Simulation summary

| crystal | space group | case | theory | remark | result |
|---|---|---|---|---|---|
| the reaction AlH3(N(CH3)3)* → AlH3* + N(CH3)3* on Al-terminated γ-TiAl(110) precovered with 8.8 CH3 per nm² | - | 1.37 nm² cell | optB88-vdW//rev-vdW-DF2 | the same calculation in rev-vdW-DF2 missed its lab check on clean surfaces' barriers; the surface itself rearranges; the layer rearranges into a lower form than its reference; it may split as it lands; counts from the reactant's rearranged layer; the search may have missed a lower arrangement of the layer; may include a further rebuilding of the surface; the layer is metastable; only an estimate, as no saddle converged | transition-state energy relative to the adsorbed reactant 0.65 eV |
| rutile TiO2 with 1 Ti replaced by B and 1 interstitial hydrogen in a supercell of 16 formula units | - | most stable configuration found, cell and ions fully relaxed, P1 symmetry, ideal rutile axes (a ≤ b) | r²SCAN+rVV10 | this method missed its lab check; the rutile cell can't hold a distortion that may lower it; the cell is polar, so this may be a frozen ferroelectric's response; undoped rutile TiO2 comes out much too soft | soft phonon frequency for polarization along a 73 cm-1; soft phonon frequency for polarization along b 85 cm-1; soft TO mode frequency for E ∥ c 88 cm-1; soft-mode fraction of the ionic dielectric constant along a 0.30; fractional soft-mode contribution to ε_ion along b 0.15; soft-mode fraction of the ionic dielectric tensor component ε_ion,cc 0.12 |
| O_i close to the Ge(001)–HfO2 boundary | - | 5.9 Å into the amorphous HfO2 from interface 1, the upper (001) face of Ge against HfO2, bonded to 3 Hf + 1 O at charge 0, bonded to 3 Hf at charge -2 | r2SCAN meta-GGA | one site in one model; one charge is only metastable; includes a wider rearrangement of the stack; the defect moves or rebonds away from this site; its depth differs with its charge; the same calculation in HSE06 missed its lab check | E(0/-2) − EV, with EV of Ge -0.38 eV; E(-1/-2) − EV, with EV of Ge -1.01 eV |
| NH2/NH-terminated β-Si3N4(0001) (6.0 NH2 nm⁻², 6.0 NH nm⁻²) | - | band of the rock of CH3 bonded to N (the 3rd highest in wavenumber of 3 such; 2 modes per cell) at the reacting site after the step N-H* + Mo(NtBu)2(NMe2)2 → N-Mo(NtBu)2(NMe2)* + HNMe2, computational cell 1.5 nm² in area | GGA-PBEsol | not checked against measurements; the product may have lower forms; rough, from few k-points | integrated IR absorption intensity per cell, summed over both in-plane polarisations 3.2 km/mol |
| a free-standing (101) film of 8 cation layers cut from monoclinic (P21/c) Hf0.5Zr0.5O2 | - | Hf and Zr in alternate planes, with 2 H2O taken up on each face per 41 Å² cell | r²SCAN+rVV10 | not checked against measurements; sensitive to the arrangement of H; the k-mesh can miss a band edge | ionisation energy I (mean of top and bottom faces) 7.12 eV; mean electron affinity of the two faces 2.56 eV; computed energy gap (counting any surface states) 4.56 eV |
| the gas-phase oxidative addition Ir(EtCp)(CO) + NH3 → IrH(EtCp)(NH2)(CO) | - | - | PW6B95-D3(BJ)//ωB97X-D3(BJ) | the same calculation in ωB97M-V missed its lab check on transition metals' reaction enthalpies; strong spin-orbit coupling is left out | enthalpy of reaction at 298 K -133.9 kJ mol⁻¹ |
| hydrogen interstitial (H_i) in the vicinity of the monolayer WSe2/a-HfO2 interface | - | ML WSe2, d = 0.4 Å from interface 2, coordinated by 1 O for q = +1 and by 2 Hf for q = -1 | HISS | one site in one model; one charge is only metastable; its depth differs with its charge; the same calculation in HSE06 missed its lab check | Fermi level at the +1/-1 charge-state crossover, relative to the monolayer WSe2 VBM 1.96 eV |
| amorphous In-Ga-Zn-O (In:Ga:Zn = 3:2:1) | - | In atom (with a share of the trapped electrons; neighbours O at 2.21, 2.26, 2.34 and 2.54 Å; nearest metal Ga at 3.19 Å; 1.75 Å from the defect) at an O vacancy (charge 0; the missing O was bonded to 1 In, 1 Ga and 1 Zn; nearest metals In at 1.8 Å, Ga at 2.5 Å, Zn at 2.6 Å, Zn at 2.7 Å and In at 3.3 Å) | HSE06 on r²SCAN geometries | such values missed their lab check, which had only other elements; a learned potential made the glass; it may ionize in a larger cell | nuclear quadrupole interaction constant C_Q(¹¹⁵In) -256 MHz; quadrupolar asymmetry parameter ηQ 0.43 |
| W diffusion along the Σ11 (113)[1-10] symmetric tilt grain boundary in bcc Mo | - | - | GGA-PBEsol | the same calculation in r2SCAN missed its lab check | activation enthalpy of diffusion in the [1-10] direction, including any defect formation enthalpy 2.36 eV; activation enthalpy of diffusion in the [33-2] direction, including any defect formation enthalpy 2.58 eV; activation energy difference relative to bulk diffusion, along the easiest direction -2.11 eV; Qgb − Qv + E_seg (minimum over directions, E_seg < 0 for segregation) -2.09 eV |
| monoclinic ZrO2 | P21/c | La on Zr's site next to interstitial H, charge +1, spin 1/2, about C1 symmetry, nucleus: Zr with 7 O at 2.03 to 2.45 Å, 2.06 Å from the atom with the most spin | DD-PBE0 on HSE06 geometries | a lower, rearranged state exists | quadrupolar coupling constant of ⁹¹Zr 29.5 MHz; site spin magnetisation (Voronoi-cell integration) -0.015 electrons |
| gas-phase reaction SiH3CH3 + H2 → SiH4 + CH4 | - | - | ωB97X-D3(BJ) | - | entropy of reaction at 298 K and 1 bar 5.4 J/(mol K); ZPE correction to ΔH_rxn 12.6 kJ mol⁻¹ |
| an isolated pair of neutral Os and Hg atoms | - | lowest electronic state found, head-on collision, by centre-of-mass energy | scalar-relativistic MP2 | not checked against measurements; lacks spin-orbit coupling, which matters here; less sure, as one determinant describes the pair poorly | r_min at 1 eV 2.273 Å; r_min at 3 eV 2.084 Å; r_min at 10 eV 1.827 Å |